| formula | case | method | remark | onset of the O K-edge absorption (where the cross-section reaches 0.25 Mb) [eV] | centroid of the O K-edge absorption (over 528 to 548 eV) [eV] | peak energy of the O K-edge absorption (1st of 3 peaks) [eV] | peak energy of the O K-edge absorption (2nd of 3 peaks) [eV] | peak energy of the O K-edge absorption (3rd of 3 peaks) [eV] |
|---|---|---|---|---|---|---|---|---|
| underdense amorphous InGaZnO₄ of density 5.24 g/cm³ | O atom (neighbours Ga at 1.87 Å (which has 4 O), Ga at 1.91 Å (5 O), In at 2.14 Å (4 O); 3.65 Å from the defect) at an O vacancy (charge 0; the missing O was bonded to 2 In and 2 Zn; nearest metals In at 2.1 Å, In at 2.1 Å, Zn at 2.5 Å, Zn at 2.6 Å and Ga at 3.7 Å), 1 eV broadening applied, energy calibrant: measured ZnO peak | LAK with a full core hole on r2SCAN geometries | such values missed their lab check; a learned potential made the glass; includes a lasting rearrangement of the glass | 531.92 | 538.76 | 535.3 | 536.9 | 539.5 |